At the r2SCAN meta-GGA level, Hf2Zr7 [P-62m] shows a (ρλ)_max (worst transport axis) of 21.6 ×10⁻¹⁶ Ω m².

At the r2SCAN meta-GGA level, CeRuB2 [Pnma] shows a (ρλ)_max (worst transport axis) of 143 ×10⁻¹⁶ Ω m².

According to r2SCAN meta-GGA, Ag6In [R-3] has a (ρλ)_max (worst transport axis) of 10.6 ×10⁻¹⁶ Ω m².

At the r²SCAN+rVV10 level, CaSn2Sb2 [Cmcm] shows a (ρλ)_max (worst transport axis) of 72.2 ×10⁻¹⁶ Ω m².

According to r2SCAN meta-GGA, MgCu9Sb2 [R-3m] has a (ρλ)_max (worst transport axis) of 23.0 ×10⁻¹⁶ Ω m².

According to r2SCAN meta-GGA, TiPdGe [P63mc] has a (ρλ)_max (worst transport axis) of 40.6 ×10⁻¹⁶ Ω m².

According to r2SCAN meta-GGA, Mg2PdAu2 [C2/m] has a (ρλ)_max (worst transport axis) of 17.1 ×10⁻¹⁶ Ω m².

According to r2SCAN meta-GGA, Mg2IrPd [P4/mmm] has a (ρλ)_max (worst transport axis) of 15.4 ×10⁻¹⁶ Ω m².